DFT results

compound & space group & system & method & remark & result & measured \\
\hline
ordered Cd0.5Zn0.5S0.5Se0.5 & Pmm2 & neutral native Cd interstitial (Cd(i)), 32-atom cell, from the pure elements & r2SCAN meta-GGA & doubtful: it includes the strain energy of another functional's geometry & defect formation energy 2.78 eV & - \\
C2TaTi(110) surface & P4/mmm & 6.6 Å film & revPBE & doubtful: it includes the strain energy of another functional's geometry & surface energy 1.42 J/m² & - \\
Al4AsGa4N4P3 & R3m & - & MACE-MPA-0 (machine-learned potential) & - & elastic constant C44 36.86 GPa; highest zone-centre vibration of the computed cell 601.3 cm⁻¹; energy of mixing from GaAlNP and GaAlNAs in the R3m structure 3.645 meV/atom & - \\
ordered InP0.5Sb0.5 & Pmm2 & Te replacing Sb (Te(Sb)) (site 1 of 4), 25% Te & DFT (PBE) & - & lattice constant a 4.493 Å; lattice constant b 4.499 Å; lattice constant c 25.24 Å; mean distance from the doped site to its 4 nearest neighbours 2.959 Å; change in volume per atom 2.070 % & - \\
ordered Hf0.5Zr0.5S1.5Se0.5 & Pm & 2D slab, 2 layers & rev-vdW-DF2 & - & theoretical band gap 0.74 eV & - \\
CdCl2 & P-4m2 & 2D slab, 2 layers & PBE0@PBE & doubtful: the cell may not be fully relaxed & theoretical band gap 5.50 eV & bulk CdCl2 (phase not stated): band gap = 6.7 eV (35 K, approximate, onset of interband transition above exciton peak, reflectance) \\
Pd & I4/mmm & neutral Pd vacancy, under +1% of biaxial strain in the (001) plane, 27-atom cell & DFT (PBEsol) & - & mean outward shift of the defect site's first shell of neighbours -0.041 Å; largest shift of a host atom 0.044 Å & - \\
InGaAsSb & P3m1 & neutral Sb-on-Ga antisite, 36-atom cell, from the pure elements & PET-OMat-S (machine-learned potential) & - & defect formation energy 1.45 eV & - \\
InGa3P2As2 & Cm & (010) surface, 8.0 Å film & SevenNet-l3i5 (machine-learned potential) & - & surface energy 0.59 J/m² & - \\
pyrite-type CdSe2(001) surface & - & 10.1 Å film & PBE0@PBE & - & ionization potential 5.82 eV & - \\
LiAlSe2 & I-42d & - & DFT (PBEsol) & - & highest zone-centre vibration of the computed cell 374.3 cm⁻¹ & - \\
HLi & Fm-3m & neutral H vacancy (V(H)), 54-atom cell & DFT (PBEsol) & - & net spin moment of the cell 1 μB; largest spin moment on one atom 0.015 μB & - \\
Sn3SiGe4 & Amm2 & - & MACE-MPA-0 (machine-learned potential) & - & energy of formation 0.21 eV per atom & - \\
MnS & R-3m & P substituting for S, 1 in 14 & DFT (PBEsol) & - & substitution energy 1.33 eV & - \\
Hf2ZrS4Te2 & C2/m & sheet, 1 layer & r2SCAN meta-GGA & - & electron affinity 5.03 eV & - \\
O9RuSr3Ti2 & P-3m1 & - & HSEsol & - & largest spin moment on one atom 1.146 μB & - \\
CdCl2-type Cl2Co & - & 2D slab, 4 layers & r2SCAN+rVV10 & - & electron affinity 5.36 eV & - \\
Al5GaP2Sb4 & Cm & neutral Sb vacancy (V(Sb)) (site 2 of 4), 36-atom cell, from the pure elements & DFT (PBEsol) & doubtful & defect formation energy 2.34 eV & - \\
BiLi3 & Immm & - & vdW-DF2 & - & theoretical band gap 0.51 eV & BiLi3 (Fm-3m): band gap = 0.7 eV (thermal gap) \\
HfN3Ti2 & P-3m1 & - & vdW-DF-cx & - & density of states within about 0.4 eV of the Fermi level 0.364 states/eV per atom & - \\
BN & - & C replacing N (C(N)) in a sheet, 1 in 16 & DFT (PBEsol) & - & lattice constant a 2.517 Å; height between the outermost atoms 0.000 Å; mean distance from the doped site to its 3 nearest neighbours 1.510 Å; change in area per atom 0.982 % & - \\
AsO6Sb3 & P2_1 & - & PBE+D3(BJ) & - & density 5.364 g/cm³; mean distance to the nearest neighbour 1.936 Å; lattice constant b 13.48 Å; lattice constant c 5.628 Å; β of the conventional cell 94.16 °; mean distance from As to its 3 nearest neighbours 1.834 Å & - \\
In2SeS & R3m & neutral Se vacancy, 28-atom cell & PBE+D3(BJ) & - & mean outward shift of the defect site's first shell of neighbours -0.323 Å; largest shift of a host atom 0.372 Å & - \\
ordered Mg0.75Zn0.25O & C2/m & Au replacing Zn (Au(Zn)), 1 in 4 & LDA+U & - & net spin moment of the cell 1 μB; largest spin moment on one atom 0.461 μB & - \\
MgSc2S4 & Fd-3m & neutral Mg vacancy, 28-atom cell & r2SCAN meta-GGA & - & mean outward shift of the defect site's first shell of neighbours 0.035 Å; largest shift of a host atom 0.039 Å & - \\
ordered HgSe0.5S0.5 & P-4m2 & - & PET-MAD-S 1.6 (machine-learned potential) & - & volume 27.9 Å³ per atom & - \\
Se2S & C2 & - & r2SCAN+rVV10 & doubtful: it includes the strain energy of another functional's geometry & energy of mixing from Se and S in the P3121 structure 25.61 meV/atom & - \\
GaSe & - & sheet & DFT (PBE) & - & electron affinity 4.00 eV & - \\
AlBN2 & - & C substituting for N (next to 2 B) in a sheet, 1 in 16 & PBE+D4 & - & theoretical widest gap near the Fermi level 2.147 eV; theoretical gap between filled and empty levels 1.067 eV & - \\
SnPbSi2CGe3 & Pm & - & r2SCAN meta-GGA & - & volume 22.2 Å³ per atom & - \\
β-Ge3N4 & P6_3/m & - & r2SCAN meta-GGA & - & energy of formation -0.16 eV per atom & Ge3N4 (phase not stated): formation enthalpy = -15.1 kcal/mol (298 K) \\
BiSbSeTe2 & - & 2D slab & DFT (PBEsol) & - & electron affinity 4.48 eV & - \\